tetragonal NiCuAlIn [I4/mmm] was studied in r2SCAN (remark: doubtful: it includes the strain energy of another functional's geometry), where its formation energy per atom equals -0.17 eV atom⁻¹.

Within WC, SrCaZrRuO6 [I-4] is found to have a N(E) within ~0.4 eV of EF of 0.294 states/eV per atom, a spin polarization P close to the Fermi level of -65.06 % and a maximum atom-resolved spin moment of 1.341 μB.

Within PBEsol, neutral Vac(Si) in orthorhombic nickel monosilicide [Pmmn] (simulation box of 32 atoms) is found to have a N(E) within ~0.4 eV of EF of 0.234 states/eV per atom.

Within PET-MAD-S 1.6 (machine-learned potential), monoclinic Sc3AlInN5 [Cm] is found to have a transverse elastic wave velocity in the polycrystal of 5.164 km/s and a Debye temperature derived from elastic moduli of 765.1 K.

Within PBE, Te(Br) in orthorhombic indium(I) bromide [Cmcm] (substituted fraction x = 1/12) is found to have a unit-cell edge length a of 4.712 Å, a unit-cell edge length b of 12.54 Å, a length of lattice vector c of 4.463 Å, a doped-site bond distance d_avg, averaged over the 5 nearest neighbours of 3.160 Å and a change in average atomic volume of -3.714 %.

Within PBE, a rhombohedral Cd5SSe2Te2(11-20) slab [R3m] (4.5 Å thick film) is found to have an electron affinity (EA) of 3.73 eV.

Within PBE, W(Ta) in monoclinic TaNbO5 [Pm] (biaxially strained by +2.4% in the ordered crystal's own (001) plane, 1 out of 4) (remark: doubtful: it includes the strain energy of another functional's geometry) is found to have a ΔE_sub of 2.95 eV.

an orthorhombic Ta2AsP(100) slab [Imm2] (5.0 Å thick film) was studied in PBEsol, where its γ_surf equals 2.73 J/m².

Al substituting for Si in PtPdSi [I-4m2] (1 in 8) was studied in PBEsol, where its N(E) within ~0.4 eV of EF equals 0.371 states/eV per atom.

Within r2SCAN, LiSb [P4/mmm] (remark: doubtful) is found to have a N(E) within ~0.4 eV of EF of 0.323 states/eV per atom.

hexagonal SrPd5 [P6/mmm] was studied in BLYP, where its N(E) within ~0.4 eV of EF equals 0.842 states/eV per atom.

Within LDA, tetragonal Ge5Si [I-4m2] (remark: doubtful: it includes the strain energy of another functional's geometry) is found to have a formation energy per atom of 0.03 eV atom⁻¹.

Within r2SCAN, Hf(Zr) in tetragonal CoZrP2 [P4/nmm] (25% Hf doping) is found to have a N(E) within ~0.4 eV of EF of 0.577 states/eV per atom.

Within mBJ, triclinic AlInP6O18 [P1] is found to have a CBM effective mass of 0.89 m₀.

Al(Ni) in cubic nickel oxide [Fm-3m] (6.25% Al doping) was studied in PBEsol (remark: not the ground state), where its doped-site bond distance d_avg, averaged over the 6 nearest neighbours equals 1.921 Å.

CdHgSeTe [R3m] was studied in rev-vdW-DF2 (remark: doubtful: it includes the strain energy of another functional's geometry), where its formation energy per atom equals -0.25 eV atom⁻¹.

A sheet of GaSe was studied in PBE+D3, where its valence band maximum below the vacuum level equals 5.90 eV.

Within PET-OMat-S (machine-learned potential), FeSb [P63/mmc] is found to have a V/N of 17.5 A^3/atom.

HfTiV2O8 [P1] was studied in r2SCAN, where its mean Ti–neighbor distance (7 nearest neighbors) equals 2.130 Å.

a monoclinic Sc4InN5(100) slab [C2/m] (13.8 Å thick film) was studied in revPBE (remark: doubtful: it includes the strain energy of another functional's geometry), where its γ_surf equals 3.15 J/m².

Within HSEsol, Cl(O) (site 2 of 2) in a sheet of molybdenum dibromide dioxide (12.5% Cl doping) is found to have a theoretical largest spacing between adjacent energy levels near the Fermi level of 0.772 eV, a theoretical energy gap between occupied and unoccupied states of 0.454 eV, a net magnetic moment of the simulation cell (spin only) of 1 μB and a maximum atom-resolved spin moment of 0.618 μB.

Within LDA, a M'-type yttrium tantalate(010) slab (10.8 Å thick film) is found to have an electron affinity (EA) of 3.80 eV.

Sb(Ge) in tetragonal Ge2SiC [P-4m2] (substituted fraction x = 1/16) was studied in rev-vdW-DF2 (remark: doubtful: it includes the strain energy of another functional's geometry), where its ΔE_sub equals 1.07 eV.

Al3GaN3As [Amm2] was studied in LDA, where its theoretical Eg equals 0.00 eV.